DFT results

According to r²SCAN+rVV10, GdAlO3(001) covered by Cu3Au(110) (remark: this method failed a lab check: work of separation) has an ideal work of separation of 1.62 J m⁻².